Compound & Space group & System & Method & Remark & Calculated direct band gap [eV] \\
\hline
Na₂PdH₆ & Fm-3m & - & r2SCAN & - & 4.028 \\
NbS₂H & R3m & 2D form, thickness of 3 layers & rev-vdW-DF2 & - & 1.975 \\
HfPt₄S₄Se₆ & C2/m & 2D form, 1L & HSE06+D3(BJ) & - & 2.035 \\
CsLaTe₂ & R-3m & (11-20) surface, 9.4 Å thick & HSEsol & - & 2.368 \\
CuBSSe & Cc & (0 1 0) surface, 10.8 Å thick & HISS & - & 2.804 \\
In₃Ga₂P₂As₃ & Cm & (0 1 0) surface, 8.2 Å thick & HSE06 & - & 1.841 \\
Ca₂CdI₆ & P-31m & 2D form, thickness of 2 layers & r2SCAN+D3(BJ) & - & 3.300 \\
SnBiSe₃ & P2₁/m & (0 1 0) surface, 4.0 Å thick & r2SCAN+D3(BJ)+SOC & doubtful: the gap is so narrow that the bands may be crossed or inverted & 0.121 \\